Calculated properties

HSE06 hybrid DFT run on B19 VPt (Pmma), -0.8% uniaxial strain along [010] finished: computed band gap = 0.00 eV